Computed values

crystal  system  method  remark  average QTAIM charge of the Si atoms directly bonded to it before the impulse [e]
initially bare Si(100), with buckled dimers (p(2×2)), then modified (added HCl: 0.8 per nm²)  recoil ejection of Cl from the surface, kick along the outward normal to the Cl atom, which has 1 Cl-Si bond to the surface and is outermost, 1.18 nm² cell at 0 K  r²SCAN  Bader's method divides the host's own bonds unreliably  0.60